* Zn4Mg5 (I4/mmm), Cd at the Zn position, 1 in every 12 substituted: BEEF-vdW N(E) within ~0.4 eV of EF 0.357 states/eV per atom
* Heusler AlCo2Ta, Sr at the Ta position, 1 in every 8 substituted: rev-vdW-DF2 N(E) within ~0.4 eV of EF 0.605 states/eV per atom, degree of spin polarisation around EF 9.63 %, total spin moment ms of the cell 12.19 μB, maximum spin magnetic moment on a single atom 0.870 μB
* Heusler GaCo2Fe, Hf at the Ga position, 12.5% Hf-doped: DFT (PBEsol) N(E) within ~0.4 eV of EF 0.554 states/eV per atom, degree of spin polarisation around EF -19.90 %, total spin moment ms of the cell 40.52 μB, maximum spin magnetic moment on a single atom 2.781 μB
* GaPd4La (Cmmm), Sn at the Ga position, 12.5% Sn-doped: TM N(E) within ~0.4 eV of EF 0.388 states/eV per atom